DFT results

r2SCAN meta-GGA run on tetragonal double perovskite Sr2CdWO6 (space group I4/m), (001) surface, ending in half a plane of Sr over O, from the bulk band edges finished: electron affinity = 0.97 eV
r²SCAN+rVV10 run on GeNb3Te6 (space group Pnma, No. 62) finished: exfoliation energy = 22.7 meV/Å², exfoliation energy = 86 meV/atom, layer work function = 4.99 eV, layer net moment = 0.47 μB per formula unit, layer thickness between outermost nuclei = 3.76 Å